Computed values

Mn₄CoPd₁₅ (P4/mmm, No. 123) (in the Mn₄CoNi₁₅ lattice) was studied in SOGGA, where its magnetic moment equals 0.87 μB/atom.
Within BEEF-vdW, Cr₂TiNbN₄ (P2/m, No. 10) (uud spin arrangement) is found to have a magnetic moment of 0.15 μB/atom.
MnNi₅Ga₄ (P4/mmm, No. 123) was studied in mBEEF, where its magnetic moment equals 0.47 μB/atom.
Within DFT-PBEsol, ErZrBi (P4/nmm, No. 129) (pressure: 1.5 GPa) (remark: doubtful: the cells may be in different spin or electronic states, so their differences needn't come from the stated change) is found to have a magnetic moment of 0.79 μB/atom.
Within WC, MgFe3O4 (Pm-3m) (spins 120° order) is found to have a magnetic moment of 0.00 μB/atom.
Within DFT-r2SCAN, Co2Cu5Ni5 (C2/m) (-0.75% biaxial strain in the (001) plane) is found to have a magnetic moment of 0.54 μB/atom.
Within rVV10, Mn5Ga2Al (I4/mmm) (remark: not the ground state) is found to have a magnetic moment of 1.19 μB/atom.
V₅Ru₄Co (P4/mmm, No. 123) (-2.25% (001) biaxial strain) was studied in SCAN+rVV10, where its magnetic moment equals 0.51 μB/atom.
Within DFT-PBEsol, DyCuNiGe₂ (I4̄m2, No. 119) (uniaxially strained by -4.5% along [100], zero transverse strain) is found to have a magnetic moment of 0.95 μB/atom.
Within DFT-PBEsol, Hf₃VCo₄ (P4/mmm, No. 123) is found to have a magnetic moment of 0.52 μB/atom.
Within DFT-r2SCAN, Ta2MnPd9 (I4/mmm) (I4/mmm order with 56% unlike pairs) is found to have a magnetic moment of 0.42 μB/atom.
Within PBEsol+SOC, NpMn₂ (Fd3̄m, No. 227) (remark: doubtful) is found to have a magnetic moment of 0.16 μB/atom. In the lab, NpMn2 (Laves phase, Fd-3m) shows a saturation moment per atom of 0.133 μB (polycrystal, 5 K, extrapolated to saturation).
Within DFT-r2SCAN, CmPd₃ (Pm3̄m, No. 221) (+3% [110] uniaxial strain) is found to have a magnetic moment of 0.00 μB/atom.
Within DFT-r2SCAN, TiTaCo₃Ni (R3m, No. 160) (remark: doubtful) is found to have a magnetic moment of 0.48 μB/atom.
Within B1WC, ordered Sr₀.₅Ca₀.₅Ni₂F₆ (C2/m, No. 12) (+2% (001) biaxial strain) is found to have a magnetic moment of 0.44 μB/atom.
Mg₆MnAs₂ (P6̄2m, No. 189) (+0.75% [0001] uniaxial strain) was studied in DFT (LDA), where its magnetic moment equals 0.38 μB/atom.
Within LAK, Cu₂ZnO₄ (Fd3̄m, No. 227) is found to have a magnetic moment of 0.57 μB/atom.
Ag₂CrSe₂F (Pmmn, No. 59) ((010)-layered antiferromagnetic order) was studied in DFT-HSE06, where its magnetic moment equals 0.00 μB/atom.
Within WC, V₄Mo₃Co (P4/mmm, No. 123) is found to have a magnetic moment of 0.13 μB/atom.
CeAuOS (Cmme, No. 67) was studied in mBEEF, where its magnetic moment equals 0.25 μB/atom.
Within DFT-r2SCAN, FeCo4Ni (P6/mmm) (on the lattice of FeCo4Pt) is found to have a magnetic moment of 1.84 μB/atom.
Within DFT-HSE06, Ni₂AuZn (P4/mmm, No. 123) (pressure: 5 GPa) (remark: doubtful: the cell isn't fully relaxed) is found to have a magnetic moment of 0.21 μB/atom.
Within DFT-PBEsol, CrMnCo₄Al₂ (R3̄m, No. 166) is found to have a magnetic moment of 0.88 μB/atom.
Gd₄BiSbN₄ (P4/mmm, No. 123) was studied in PBEsol+SOC, where its magnetic moment equals 2.50 μB/atom.